| crystal | space group | method | result | experiment |
|---|---|---|---|---|
| Tl3PbF5 | I4 | r2SCAN+rVV10 | D_calc 8.07 g/cm3; ΔE vs. competing phases 96 meV/atom; cohesive energy per atom 3.65 eV/atom | - |
| Ce2CrN3 | Immm | DFT-r2SCAN | D_calc 7.59 g/cm3; ΔE vs. competing phases -59 meV/atom; cohesive energy per atom 5.78 eV/atom; density of states at the Fermi energy 0.38 per eV per atom | - |
| NaNbO3 | P63/m | DFT-r2SCAN | D_calc 4.06 g/cm3; cohesive energy per atom 5.89 eV/atom | NaNbO3 (orthorhombic, Pbcm): density 4.55 g/cm³ |
| PdPt2B2 | P63/mmc | DFT-r2SCAN | D_calc 13.97 g/cm3; cohesive energy per atom 5.78 eV/atom; density of states at the Fermi energy 0.21 per eV per atom | - |
| Mn2SnO6 | C2/m | r2SCAN+U | D_calc 5.50 g/cm3 | - |
| CsSmO2 | P63/mmc | DFT-r2SCAN | D_calc 6.68 g/cm3; ΔE vs. competing phases -59 meV/atom | - |
| kesterite Cu2ZnSnSe4 | I-4 | DFT-r2SCAN | D_calc 5.63 g/cm3; ΔE vs. competing phases 4 meV/atom; cohesive energy per atom 3.30 eV/atom | density 5.67 g/cm³ |
| Na2BaCdP2 | Pmc21 | r2SCAN+rVV10 | D_calc 4.01 g/cm3; cohesive energy per atom 2.88 eV/atom | - |
| LiLuBeAs2 | P3m1 | DFT-r2SCAN | D_calc 6.33 g/cm3; ΔE vs. competing phases 85 meV/atom; cohesive energy per atom 4.03 eV/atom | - |
| K2Co(SeO4)2·2H2O | P-1 | r2SCAN+U | D_calc 3.21 g/cm3; ΔE vs. competing phases -26 meV/atom | - |
| CsBiF4 | R-3m | DFT-r2SCAN | D_calc 5.84 g/cm3; ΔE vs. competing phases 41 meV/atom; cohesive energy per atom 3.81 eV/atom | - |
| Zr2V3N3 | C2 | DFT-PBE | D_calc 6.56 g/cm3; ΔE vs. competing phases 73 meV/atom; cohesive energy per atom 6.72 eV/atom; density of states at the Fermi energy 0.76 per eV per atom | - |
| Ca2Ir6Pt3B6 | P6/mmm | DFT-r2SCAN | D_calc 13.03 g/cm3; cohesive energy per atom 6.46 eV/atom; density of states at the Fermi energy 0.29 per eV per atom | - |
| MnTiBr5 | C2/m | r2SCAN+U+rVV10 | D_calc 4.26 g/cm3; ΔE vs. competing phases 8 meV/atom | - |
| NaAuI4 | F222 | DFT-PBE | D_calc 2.00 g/cm3; ΔE vs. competing phases 47 meV/atom; cohesive energy per atom 1.99 eV/atom | - |
| Lu3Pt5Si | P-62m | DFT-PBE | D_calc 15.26 g/cm3; ΔE vs. competing phases 28 meV/atom; cohesive energy per atom 6.14 eV/atom; density of states at the Fermi energy 0.47 per eV per atom | - |